DFT results

cubic gallium monoarsenide [F4̄3m, cubic], stretched along [110], otherwise unconstrained by r²SCAN → lateral strain normal to both the tensile axis and [001] at 30% elongation 0.5 %, lateral strain normal to both the tensile axis and [001] at 32.5% elongation 0.3 %
gaseous InHI⁺, singlet, cation of: hydridoiodoindium by ωB97X-D3(BJ) → In–H separation 1.659 Å, In–I separation 2.494 Å, hydrogen–indium–iodine angle 180 deg